Calculated properties

[HSE06 hybrid DFT] Hg2ZnMgSTe3 [Pm, no. 6]: electron effective mass = 0.11 mₑ
[GAM] BeZnGe2As4 [I-4]: electron effective mass = 0.04 mₑ
[r2SCAN meta-GGA] IrLi4O4 [I4/m, no. 87] (remark: not the ground state; doubtful): electron effective mass = 5.07 mₑ
[TM] In2CuSe3Cl [Cm, no. 8]: electron effective mass = 0.14 mₑ
[GGA-PBEsol] Al4InAs4Sb [Cm, no. 8]: electron effective mass = 0.08 mₑ
[HSEsol] LaNiBi [F-43m]: electron effective mass = 0.43 mₑ
[vdW-DF2] La2Ti2O7 [C2/m] (remark: doubtful): electron effective mass = 3.17 mₑ
[GAM] Pb5S2SeTe2 [C2/m, no. 12] (remark: doubtful): electron effective mass = 0.16 mₑ
[GGA-PBEsol] Ag3CuLi4Sr4O8 [Pm, no. 6]: electron effective mass = 0.72 mₑ
[DFT-LDA] CdPb4S3Se2 [R3m, no. 160]: electron effective mass = 0.13 mₑ
[r2SCAN meta-GGA] Al3LaS6 [R3, no. 146]: electron effective mass = 0.37 mₑ
[DFT-LDA] K2Ge2F4ICl [Pm, no. 6] (remark: doubtful): electron effective mass = 0.38 mₑ